Calculated properties

HSE predicts that Ir on C's site in C [Fd-3m] (charge -1) (remark: from a small supercell, whose images affect the defect strongly; the force constants are rough) has an on-site force constant of Ir along the softest direction of 55.6 eV/Å², an intermediate principal value of the onsite force-constant tensor Φii of the iridium atom of 55.6 eV/Å² and an on-site force constant of Ir along the stiffest direction of 67.5 eV/Å².